Calculated properties

1. Cs3AuSeS (space group R3c): DFT (PBEsol) formation energy -0.98 eV per atom
2. Mg3ZnO4 (space group R-3m): DFT-LDA formation energy -2.90 eV per atom
3. Pb2SeTe (space group Pmmn): vdW-DF3-opt1 (remark: doubtful: it includes the strain energy of another functional's geometry) formation energy -0.46 eV per atom
4. Nb2TiMo (space group Fm-3m): hybrid DFT (HSE06) formation energy 0.01 eV per atom
5. LaBiO4 (space group C2/c): hybrid DFT (HSE06) formation energy -1.97 eV per atom
6. K5CuSb2 (space group R-3m): r2SCAN+D3(BJ) formation energy -0.49 eV per atom
7. CaFeCoP2 (space group I-4m2): DFT (r2SCAN) (remark: doubtful: it relaxed to a cell whose proportions differ from the given one's by over 8%) formation energy -0.80 eV per atom
8. MgHg2Zn4O7 (space group R3m): SOGGA (remark: doubtful: it includes the strain energy of another functional's geometry) formation energy -1.20 eV per atom
9. Rh2CoAl4 (space group R-3m): DFT (PBEsol) formation energy -0.75 eV per atom
10. K2AgOBr (space group P4/mmm): DFT (PBEsol) formation energy -1.17 eV per atom
11. HfZrMo4 (space group F-43m): DFT (PBEsol) formation energy -0.15 eV per atom
12. InGeAsS (space group P3m1): r2SCAN+rVV10 formation energy -0.36 eV per atom